DFT results

At the r2SCAN level, Ga2SiSe (space group I-42d) (remark: no self-trapped carrier was found) shows a STH binding energy of 0.00 eV.
According to HSE06, CdThMo3O12 (space group P63/m) has an E_form of -2.27 eV atom⁻¹.
At the r2SCAN level, Mn6Fe7 (space group R-3m) shows an E_form of 0.03 eV atom⁻¹.
According to the study of a defect (r²SCAN+rVV10, against HSE06's band edges), interstitial F in Al2BiP (space group I-42d) has a defect formation energy at mid-gap under the most favorable growth conditions of 1.41 eV and a midgap interstitial formation energy E_form relative to the elemental phase of -3.80 eV.
According to r2SCAN, Co5Ga (space group C2/m) (remark: 56% if the elements aren't told apart) has a Wulff area fraction of the main facet family of 29 %.
At the r2SCAN level, Gd-123 (gadolinium barium copper oxide) shows a bulk modulus B of 127 GPa. In experiments on Ba2GdCu3O7 (Pmmm), the bulk modulus is 155 GPa (powder, oxygen content 7-δ, high-pressure X-ray diffraction).
According to r2SCAN, a H interstitial (H_i) in Ni13Pt2 (space group P-1) has a H binding energy (one added atom) of 0.02 eV, a partial atomic volume of a single added H atom of 1.8 Å3, a change in total cell magnetisation on addition of one hydrogen atom of -0.29 μ_B and a total moment difference M_tot(host) − M_tot(host + one H atom) of 0.29 μ_B.
At the r2SCAN level, CuTi7(CO3)16 (space group P-1) (remark: the magnetic order is undecided) shows a largest local moment of 1.03 μ_B, a volume magnetization μ0M of 0.04 T and a FM stabilisation energy against the most favourable competing order of 0.0 meV per magnetic atom.
At the r²SCANh level, Bi17Sc6AlO36 (space group P1) shows a computed minimum direct energy gap of 3.40 eV, a computed band-gap energy (incl. SOC) of 3.06 eV and a mass density of 7.87 g/cm^3.
At the r2SCAN level, a (331) slab of magnesium silicide (Mg2Si) (space group Fm-3m) shows a surface energy of 0.85 J/m2.
According to r2SCAN, ilmenite-type LN (space group R-3) has a STH binding energy of 0.77 eV and a hole polaron level depth (ε_pol − E_VBM) of 2.16 eV.
At the r²SCAN+rVV10 level, the (110) surface of Sc3InS (space group Pnma) shows an electron work function of 3.41 eV.
At the r2SCAN level, CsSmO2 (space group P63/mmc) shows an E_form of -2.82 eV atom⁻¹.
According to r2SCAN, Y2Zr2N3 (space group C2/m) has a mass density of 6.16 g/cm^3, an energy relative to competing phases of 42 meV atom⁻¹, an E_coh of 6.53 eV atom⁻¹ and a density of states at the Fermi energy of 0.33 per eV per atom.
At the r2SCAN level, chromium tantalate (CrTaO4) (space group I41md) shows a mass density of 7.56 g/cm^3, an energy relative to competing phases of -18 meV atom⁻¹ and an E_coh of 6.61 eV atom⁻¹.
At the LDA level, a (012)-oriented Ir2Si surface (space group Pnma) shows a surface energy of 2.53 J/m2.